First-principles data

Calculations on the reaction cyclo[CH2CH2CH2CHCH2CH2CHCH]* → cod* + H* on Al/Cu-terminated θ-CuAl2(101) (cod: 1,5-cyclooctadiene) with harmonic transition-state theory on optB88-vdW//rev-vdW-DF2 (remark: the same calculation in rev-vdW-DF2 missed its lab check on barriers; the barrier may be too low, as DFT didn't follow the whole path) yield a log10 of the forward rate coefficient in s⁻¹ at 200 °C of 0.0, a log10 of the forward rate coefficient in s⁻¹ at 300 °C of 2.3, a log10 of the forward rate coefficient in s⁻¹ at 400 °C of 3.9 and a log₁₀(k_−1/s⁻¹), reverse step, per site with θ = 1 for each reacting adsorbate, T = 300 °C of 5.4.